DFT results

Task: estimate the DFT-r2SCAN result for Sr4HfIr2TaO12 [#2].
Answer: bulk modulus B 187 GPa

Q: What does DFT-r2SCAN give for Y2C electride [#166]?
A: The bulk modulus B is 65 GPa.

Q: What does DFT-r2SCAN give for Sr4GeSe2 [#122]?
A: The bulk modulus B is 24 GPa.

Task: estimate the DFT-r2SCAN result for CrMnPt2 [P4/mmm].
Answer: bulk modulus B 189 GPa

Q: What does DFT-r2SCAN give for Ti4AlSn2N2 [#187]?
A: The bulk modulus B is 129 GPa.

Task: estimate the r²SCAN+rVV10 result for ordered GaSb0.25As0.25P0.5 [#82].
Answer: bulk modulus B 76 GPa

Task: estimate the r²SCAN+D4 result for Hf2TiS6 [#164].
Answer: bulk modulus B 35 GPa

Task: estimate the DFT-r2SCAN result for Tl2WO6 [#60].
Answer: bulk modulus B 90 GPa

Task: estimate the r²SCAN+rVV10 result for Pt2Cu [#12].
Answer: bulk modulus B 246 GPa

Q: What does DFT-r2SCAN give for CdAl4B7 [#164]?
A: The bulk modulus B is 128 GPa.

Task: estimate the DFT-PBEsol result for WAs2 [#12].
Answer: bulk modulus B 164 GPa

Q: What does DFT-r2SCAN give for ordered Cs2Li2CuGaSe2.5S1.5 [#3]?
A: The bulk modulus B is 26 GPa.

Task: estimate the DFT-r2SCAN result for NaCu5S3 [P6322].
Answer: bulk modulus B 51 GPa

Q: What does r²SCAN+rVV10 give for SnGe6As [#164]?
A: The bulk modulus B is 58 GPa.

Task: estimate the DFT-r2SCAN result for Ti2FeCo3GaGe [#160].
Answer: bulk modulus B 179 GPa

Task: estimate the DFT-r2SCAN result for ScCoSi [#129].
Answer: bulk modulus B 122 GPa

Task: estimate the DFT-r2SCAN result for Pd2AgHg [#123].
Answer: bulk modulus B 135 GPa

Task: estimate the DFT-r2SCAN result for B3AsO6 [#19].
Answer: bulk modulus B 9 GPa

Task: estimate the DFT-r2SCAN result for AgOs2S2Cl [#139].
Answer: bulk modulus B 64 GPa

Q: What does DFT-r2SCAN give for CsPt4Ge3 [#63]?
A: The bulk modulus B is 35 GPa.

Q: What does DFT-r2SCAN give for LiSr2SiB3O9 [P63/m]?
A: The bulk modulus B is 166 GPa.

Q: What does DFT-r2SCAN give for YCr4C4 [#87]?
A: The bulk modulus B is 200 GPa.

Q: What does r²SCAN+rVV10 give for Rb9Ca5GaBr10F10 [#79]?
A: The bulk modulus B is 29 GPa.

Q: What does DFT-r2SCAN give for Y5O4 [#194]?
A: The bulk modulus B is 78 GPa.

Q: What does DFT-r2SCAN give for Hf6Ta3Sn4C6 [#194]?
A: The bulk modulus B is 162 GPa.

Q: What does DFT-r2SCAN give for Ti4Re2O [#227]?
A: The bulk modulus B is 213 GPa.

Task: estimate the r²SCAN+rVV10 result for ordered Ba0.625Sr0.375CaSi [#99].
Answer: bulk modulus B 34 GPa

Task: estimate the DFT-r2SCAN result for LuZr12C8O8 [#166].
Answer: bulk modulus B 138 GPa

Task: estimate the DFT-PBEsol result for ordered CaGe0.5Si0.5N2 [#82].
Answer: bulk modulus B 131 GPa

Q: What does DFT-r2SCAN give for Ga31ZrO48 [#8]?
A: The bulk modulus B is 178 GPa.

Q: What does r²SCAN+rVV10 give for CuHgZnAlTe4 [#82]?
A: The bulk modulus B is 53 GPa.

Q: What does DFT-r2SCAN give for BaReSbO7 [R-3]?
A: The bulk modulus B is 70 GPa.